Computed values

Ca2RhLiN [P4/mmm]
functional: SG4
N(E) within ~0.2 eV of E$_F$: 0.510 states/eV per atom

Pt2CuAs [Fm-3m]
functional: SCAN
N(E) within ~0.2 eV of E$_F$: 0.613 states/eV per atom
Fermi velocity averaged over the Fermi surface: 5.381 10⁵ m/s

PdMoTiZr [F-43m, cubic]
functional: DFT-HSE06
N(E) within ~0.2 eV of E$_F$: 0.354 states/eV per atom
Fermi velocity averaged over the Fermi surface: 4.690 10⁵ m/s

A15 Mo3Pt [Pm-3n]
functional: r2SCAN+rVV10
N(E) within ~0.2 eV of E$_F$: 1.024 states/eV per atom

AlGa2 [Fd-3m]
functional: LDA (VWN)
N(E) within ~0.2 eV of E$_F$: 0.399 states/eV per atom

AlRh$_3$Sr$_2$ [R-3m, rhombohedral]
functional: DFT-HSE06
N(E) within ~0.2 eV of E$_F$: 0.330 states/eV per atom

Ca3AlN3 [P4/mmm], +2% uniaxial strain along [001]
functional: WC
N(E) within ~0.2 eV of E$_F$: 0.396 states/eV per atom
ΔE vs. the undeformed cell: 2.374 meV atom⁻¹
σ (uniaxial, tension positive): 2.260 GPa

CuV [Pm-3m, cubic]
functional: DFT-PBEsol
N(E) within ~0.2 eV of E$_F$: 1.053 states/eV per atom
Fermi velocity averaged over the Fermi surface: 2.146 10⁵ m/s

Al$_2$Ga$_2$Cd$_3$ZnCa$_2$ [C2, monoclinic], +0.75% shear, axes [001] and [010]
functional: DFT (LDA)
N(E) within ~0.2 eV of E$_F$: 0.344 states/eV per atom

ZrGeS₃Te [P3m1]
functional: rVV10
N(E) within ~0.2 eV of E$_F$: 0.219 states/eV per atom
Hill shear modulus: 15.13 GPa
VRH Young's modulus: 39.74 GPa
C11: 87.12 GPa
C12: 36.59 GPa
C13: 15.28 GPa

InAuSc [F-43m, cubic]
functional: TASK
N(E) within ~0.2 eV of E$_F$: 0.927 states/eV per atom
Fermi velocity averaged over the Fermi surface: 3.314 10⁵ m/s

SrTiSb [I4/mmm], -0.5% biaxial strain in the (110) plane
functional: r2SCAN+SOC
N(E) within ~0.2 eV of E$_F$: 0.965 states/eV per atom
ΔE vs. the undeformed cell: 0.470 meV atom⁻¹
half-trace of the in-plane stress tensor (compression negative): -0.562 GPa

AlZn$_2$Pt [P6$_3$/mmc, hexagonal]
functional: r2SCAN+SOC
N(E) within ~0.2 eV of E$_F$: 0.211 states/eV per atom

TiNbCAs [P-6m2]
functional: optB88-vdW
N(E) within ~0.2 eV of E$_F$: 0.328 states/eV per atom

PtIrSm [Imma, orthorhombic]
functional: DFT-PBEsol
N(E) within ~0.2 eV of E$_F$: 3.707 states/eV per atom
degree of spin polarisation around E$_F$: 88.52 %
maximum site-projected spin moment: 5.545 μ_B

MoTa$_3$C$_4$ [Pmmm, orthorhombic]
functional: DFT-HSE06
N(E) within ~0.2 eV of E$_F$: 0.317 states/eV per atom
Hill shear modulus: 238.1 GPa
VRH Young's modulus: 583.5 GPa
ν$_{VRH}$: 0.225
polycrystalline longitudinal elastic wave velocity v$_l$: 7.131 km s⁻¹
S-wave velocity of the polycrystalline material: 4.246 km s⁻¹

delafossite PdCoO2 [R-3m], +1.5% uniaxial strain along [1-100], other dimensions held
functional: DFT (LDA)
N(E) within ~0.2 eV of E$_F$: 0.177 states/eV per atom
Fermi velocity averaged over the Fermi surface: 4.904 10⁵ m/s

WCo4Al3 [I4/mmm], on the lattice of WRu4Al3
functional: r2SCAN+rVV10
N(E) within ~0.2 eV of E$_F$: 0.329 states/eV per atom
degree of spin polarisation around E$_F$: 54.28 %
maximum site-projected spin moment: 1.003 μ_B

Pt$_3$HfB [Pm-3m, cubic]
functional: DFT-HSE06
N(E) within ~0.2 eV of E$_F$: 0.539 states/eV per atom

Pt$_2$Nb [Immm, orthorhombic], -0.8% equibiaxial strain in (001)
functional: DFT-r2SCAN
N(E) within ~0.2 eV of E$_F$: 0.502 states/eV per atom
Fermi velocity averaged over the Fermi surface: 6.614 10⁵ m/s
ΔE vs. the undeformed cell: 3.050 meV atom⁻¹
half-trace of the in-plane stress tensor (compression negative): -3.993 GPa

PtMgSrGe$_2$ [I-4m2, tetragonal], under biaxial strain of +2.25% in the (001) plane, other dimensions fixed
functional: DFT-r2SCAN
N(E) within ~0.2 eV of E$_F$: 0.346 states/eV per atom
ΔE vs. the undeformed cell: 10.56 meV atom⁻¹
half-trace of the in-plane stress tensor (compression negative): 3.420 GPa

PdNiCa$_2$ [Fm-3m, cubic]
functional: DFT-HSE06
remark: doubtful: a missing or small moment may come from starting with too little spin, or none
N(E) within ~0.2 eV of E$_F$: 0.344 states/eV per atom
Fermi velocity averaged over the Fermi surface: 6.029 10⁵ m/s

zinc-blende CoN
functional: DFT-HSE06
N(E) within ~0.2 eV of E$_F$: 0.592 states/eV per atom
Fermi velocity averaged over the Fermi surface: 5.862 10⁵ m/s

HfTiAl4 [F-43m]
functional: DFT-HSE06
N(E) within ~0.2 eV of E$_F$: 0.209 states/eV per atom
Hill shear modulus: 101.6 GPa
VRH Young's modulus: 239.0 GPa
C11: 270.5 GPa
C12: 49.36 GPa
C44: 95.95 GPa